First-principles data

1. oxygen vacancy (V_O) in amorphous InGaZnO4 quenched at 3 K/ps, arithmetic mean over O sites with 3-fold coordination by In: r2SCAN meta-GGA (remark: a learned potential made the glass; not checked against measurements) relative energy with respect to the average oxygen site, charge +2 -0.22 eV
2. interstitial H in non-crystalline In-Zn oxide of metal ratio In:Zn = 1:2, mean over O sites coordinated by 1 In and 3 Zn: r2SCAN meta-GGA (remark: a learned potential made the glass; not checked against measurements) relative energy with respect to the average oxygen site, charge +1 -0.02 eV
3. interstitial H in amorphous In-Ga-Zn-O with an In:Ga:Zn atomic ratio of 3:2:1, arithmetic mean over O sites with 4-fold coordination by In: r2SCAN meta-GGA (remark: a learned potential made the glass; not checked against measurements) relative energy with respect to the average oxygen site, charge +1 0.07 eV
4. missing oxygen atom in amorphous In-Zn oxide with an In-to-Zn atomic ratio of 1:1, mean over O sites coordinated by 2 In and 1 Zn: r2SCAN meta-GGA (remark: a learned potential made the glass; not checked against measurements) relative energy with respect to the average oxygen site, charge +2 -0.16 eV
5. an O vacancy in amorphous In-Zn oxide (In:Zn = 5:1), mean over O sites bonded to 2 In + 1 Zn: r2SCAN meta-GGA (remark: a learned potential made the glass; not checked against measurements) relative energy with respect to the average oxygen site, charge +2 -0.19 eV
6. missing oxygen atom in amorphous In-Ga oxide with an In-to-Ga atomic ratio of 1:2, mean over O sites coordinated by 1 In and 3 Ga: r2SCAN meta-GGA (remark: a learned potential made the glass; not checked against measurements) relative energy with respect to the average oxygen site, charge +2 -0.28 eV
7. an O vacancy in amorphous In-Ga-Zn oxide (In:Ga:Zn = 5:1:6), mean over O sites bonded to 1 In + 1 Ga + 2 Zn: r2SCAN meta-GGA (remark: a learned potential made the glass; not checked against measurements) relative energy with respect to the average oxygen site, charge +2 0.14 eV
8. interstitial H in amorphous In-Ga-Zn-O with an In:Ga:Zn atomic ratio of 2:3:1, arithmetic mean over O sites with 3-fold coordination by Ga: r2SCAN meta-GGA (remark: a learned potential made the glass; not checked against measurements) relative energy with respect to the average oxygen site, charge +1 0.11 eV
9. missing oxygen atom in amorphous Ga-Zn oxide with an Ga-to-Zn atomic ratio of 5:1, mean over O sites coordinated by 3 Ga and 1 Zn: r2SCAN meta-GGA (remark: a learned potential made the glass; not checked against measurements) relative energy with respect to the average oxygen site, charge +2 -0.12 eV
10. interstitial H in non-crystalline Ga-Zn oxide of metal ratio Ga:Zn = 1:5, arithmetic mean over O sites with 5-fold coordination by Zn: r2SCAN meta-GGA (remark: a learned potential made the glass; not checked against measurements) relative energy with respect to the average oxygen site, charge +1 -0.08 eV
11. V_O defect in amorphous In-Ga-Zn oxide, In/Ga/Zn = 3/1/1, mean over O sites coordinated by 3 In and 1 Ga: r2SCAN meta-GGA (remark: a learned potential made the glass; not checked against measurements) relative energy with respect to the average oxygen site, charge +2 0.08 eV
12. V_O defect in amorphous In-Ga-Zn oxide, In/Ga/Zn = 2/1/2, mean over O sites coordinated by 2 In and 2 Zn: r2SCAN meta-GGA (remark: a learned potential made the glass; not checked against measurements) relative energy with respect to the average oxygen site, charge +2 -0.03 eV
13. interstitial H in amorphous In-Ga-Zn-O with an In:Ga:Zn atomic ratio of 2:1:1, mean for O sites with a first coordination shell of 1 In, 1 Ga and 2 Zn: r2SCAN meta-GGA (remark: a learned potential made the glass; not checked against measurements) relative energy with respect to the average oxygen site, charge +1 -0.04 eV
14. interstitial H in amorphous In-Ga-Zn-O with an In:Ga:Zn atomic ratio of 1:3:2, mean for O sites with a first coordination shell of 2 In, 1 Ga and 1 Zn: r2SCAN meta-GGA (remark: a learned potential made the glass; not checked against measurements) relative energy with respect to the average oxygen site, charge +1 0.11 eV
15. interstitial H in non-crystalline Ga-Zn oxide of metal ratio Ga:Zn = 1:2, mean over O sites coordinated by 1 Ga and 2 Zn: r2SCAN meta-GGA (remark: a learned potential made the glass; not checked against measurements) relative energy with respect to the average oxygen site, charge +1 -0.21 eV
16. interstitial H in non-crystalline In-Ga oxide of metal ratio In:Ga = 2:1, mean over O sites coordinated by 1 In and 2 Ga: r2SCAN meta-GGA (remark: a learned potential made the glass; not checked against measurements) relative energy with respect to the average oxygen site, charge +1 -0.07 eV